First-principles data

| Formula | System | Functional | Remark | net Bader charge on the reacting Pt atom at the saddle point [e] | net Bader charge on the reacting O atom at the saddle point [e] | net Bader charge on the reacting Cl atom at the saddle point [e] | net Bader charge on the reacting H atom at the saddle point [e] |
|---|---|---|---|---|---|---|---|
| Pt(111), with a quarter layer of O in fcc hollows (2×2) | etch step HCl(g) → Cl (on 1 Pt) + H (on 1 O) (HCl splitting its H-Cl bond, starting over Pt and O), 1.07 nm² cell | r2SCAN+rVV10 | its electronic state is in doubt | 0.21 | -0.86 | -0.36 | 0.47 |